Within LAK on r2SCAN geometries, an O atom (bonded to 1 In, 2 Ga and 1 Zn at 1.90 to 2.32 Å) in amorphous InGaZnO4 (defect-free, quenched sample 4) (remark: such values missed their lab check; a learned potential made the glass) is found to have a C_Q (e²qQ/h) of ¹⁷O of 2.89 MHz.